Q: What does HSE06+D3(BJ) give for a Sn_Bi center (site 2 of 2) in Bi₄CuTe₇ [P3̄m1, No. 164] (1 in every 12 substituted)?
A: The electronic DOS in a window of about ±0.4 eV centered on the Fermi energy is 0.384 states/eV per atom.

Q: What does r2SCAN+rVV10 give for a Hᵢ⁰ center in CuPd₂Sn [Pmmm, No. 47] (32-atom simulation cell)?
A: The electronic DOS in a window of about ±0.4 eV centered on the Fermi energy is 0.423 states/eV per atom.

Q: What does HSE06 give for a Gaᵢ⁰ center in Ag₄Ga₃MgSr₂ [P4̄m2, No. 115] (30-atom simulation cell)?
A: The electronic DOS in a window of about ±0.4 eV centered on the Fermi energy is 0.395 states/eV per atom.

Task: estimate the r2SCAN result for an In_Sn center in La₄Se₃Sn [I4/mmm, No. 139] (1 in every 4 substituted).
Answer: electronic DOS in a window of about ±0.4 eV centered on the Fermi energy 0.456 states/eV per atom

Task: estimate the SG4 result for a Li_Ga center (9-fold site) in CaCo₂Ga₃ [Cmcm, No. 63] (1 in every 12 substituted).
Answer: electronic DOS in a window of about ±0.4 eV centered on the Fermi energy 0.750 states/eV per atom

Q: What does PBEsol give for Ge substituting for Al in La5Pd2Al [Fmmm] (1 in 4)?
A: The electronic DOS in a window of about ±0.4 eV centered on the Fermi energy is 1.188 states/eV per atom.

Q: What does r2SCAN+D3(BJ)-ATM give for ordered Hf₀.₅Zr₀.₅Ta₀.₂₅Nb₀.₇₅Sn [C2, No. 5]?
A: The electronic DOS in a window of about ±0.4 eV centered on the Fermi energy is 0.532 states/eV per atom.

Q: What does r2SCAN+SOC give for a Hf_Zr center in GaPtZr₄ [I422, No. 97] (1 in every 16 substituted)?
A: The electronic DOS in a window of about ±0.4 eV centered on the Fermi energy is 0.979 states/eV per atom.